Calculated properties

periodic anatase TiO₂/SnO₂ (100) heterostructure, alternating 2 and 2 cation planes, zero stress
functional: DFT-LDA
remark: not checked against measurements
energy relative to 0.5 anatase TiO2 + 0.5 rutile SnO2: 213.1 meV per formula unit